| Crystal | Space group | Functional | Remark | Result |
|---|---|---|---|---|
| Ho3Ru2Ge3 | Cmcm | r2SCAN meta-GGA | - | average interband dielectric loss factor ε″ over the 800–2500 nm band 26 |
| NdH2Br | R-3m | HSE06 hybrid DFT | 4f levels left out | calculated minimum direct band gap 2.71 eV |
| Al$_{2}$Rh$_{4}$FeMg | #123 | r2SCAN meta-GGA | - | fractional change in magnetic moment per fractional change in volume 0.35; hydrostatic bulk modulus 193 GPa |
| TiCaLiF$_{6}$ | #9 | HSE06 hybrid DFT | - | largest magnitude of the magnetisation integrated over one Ti-centred atomic sphere 0.71 μB |
| Sm2MnTiO6 | P21/c | r²SCAN+U shifted to the HSE06 gap | 4f levels left out | photon energy hν at the 1 per micron onset of direct absorption 3.21 eV; calculated excess of the optical onset over the energy gap 0.10 eV; photon energy hν at the 10 per micron onset of direct absorption 3.43 eV; α at 589 nm (direct transitions only) 0.00 per μm; photovoltaic efficiency limit of a 0.5 μm film from direct optical transitions 2.7 % |
| Pd$_{3}$Rh$_{3}$Zr$_{2}$ | #47 | r2SCAN meta-GGA | - | average QTAIM atomic volume of Zr 12.1 Å3; average QTAIM atomic volume of Rh 16.9 Å3; average QTAIM atomic volume of Pd 16.6 Å3 |
| Pt$_{4}$Sc$_{3}$ | #148 | r2SCAN meta-GGA | - | partial DOS of Sc 3d states at E$_{F}$ per eV and Sc atom 0.44; partial DOS of Pt 5d states at E$_{F}$ per eV and Pt atom 0.12 |
| In$_{2}$BaAs$_{2}$ | #11 | r²SCAN+rVV10 | - | mean atomic volume 29.2 A^3/atom |